DFT results

1. CuIr2Te4 [No. 227]: r2SCAN Vzz(Ir) -9.88 ×10²¹ V/m², EFG asymmetry parameter η at the Ir site 0.00, magnitude of CQ(Ir) 195 MHz, highest-frequency Ir NQR line 97.4 MHz
2. CoIrSb6 [No. 12]: r2SCAN Vzz(Ir) -4.34 ×10²¹ V/m², EFG asymmetry parameter η at the Ir site 0.45, magnitude of CQ(Ir) 85.7 MHz, highest-frequency Ir NQR line 44.3 MHz
3. AuMg2Pt [No. 123]: r2SCAN Vzz(Au) 1.76 ×10²¹ V/m², EFG asymmetry parameter η at the Au site 0.00, magnitude of CQ(Au) 23.3 MHz, highest-frequency Au NQR line 11.7 MHz
4. Ba2IrGa6 [P-3m1]: r2SCAN Vzz(Ir) 3.07 ×10²¹ V/m², EFG asymmetry parameter η at the Ir site 0.00
5. Au2LaPd4 [No. 139]: r2SCAN Vzz(La) -1.69 ×10²¹ V/m², magnitude of CQ(La) 8.41 MHz, highest-frequency La NQR line 1.80 MHz
6. BCaPd2Pt [No. 99]: r2SCAN Vzz(Pt) -22.5 ×10²¹ V/m², EFG asymmetry parameter η at the Pt site 0.00
7. AuRuSb6 [No. 12]: r²SCAN+rVV10 Vzz(Au) -1.28 ×10²¹ V/m², EFG asymmetry parameter η at the Au site 0.60
8. CuLaPtSn2 [No. 11]: r2SCAN Vzz(Pt) -4.15 ×10²¹ V/m², EFG asymmetry parameter η at the Pt site 0.23
9. AuIrPdZn3Zr3 [No. 174]: r2SCAN Vzz(Au) 19.0 ×10²¹ V/m², EFG asymmetry parameter η at the Au site 0.00, magnitude of CQ(Au) 252 MHz, highest-frequency Au NQR line 126 MHz
10. AuHfNb2 [No. 99]: r2SCAN Vzz(Hf) 6.08 ×10²¹ V/m², magnitude of CQ(Hf) 496 MHz, highest-frequency Hf NQR line 106 MHz, Vzz(Au) -21.5 ×10²¹ V/m², EFG asymmetry parameter η at the Au site 0.00
11. Ba6NiPt2 [No. 12]: r²SCAN+rVV10 Vzz(Pt) -3.19 ×10²¹ V/m², EFG asymmetry parameter η at the Pt site 0.11
12. Ca8Ir2Ga [C2/m]: r2SCAN Vzz(Ir) -3.20 ×10²¹ V/m², EFG asymmetry parameter η at the Ir site 0.75, magnitude of CQ(Ir) 63.1 MHz, highest-frequency Ir NQR line 34.4 MHz
13. AuLa3Ni8 [No. 160]: r2SCAN Vzz(Au) -2.33 ×10²¹ V/m², EFG asymmetry parameter η at the Au site 0.00, magnitude of CQ(Au) 30.8 MHz, highest-frequency Au NQR line 15.4 MHz
14. Cu2In2PdPtTi2 [No. 115]: r2SCAN Vzz(Pt) -0.94 ×10²¹ V/m², EFG asymmetry parameter η at the Pt site 0.00, EFG asymmetry parameter η at the In site 0.26
15. Li5O5Os [No. 12]: r2SCAN Vzz(Os) 12.8 ×10²¹ V/m², EFG asymmetry parameter η at the Os site 0.23, magnitude of CQ(Os) 266 MHz, highest-frequency Os NQR line 134 MHz
16. PdPt2Sr2 [No. 15]: r2SCAN Vzz(Pt) 27.1 ×10²¹ V/m², EFG asymmetry parameter η at the Pt site 0.84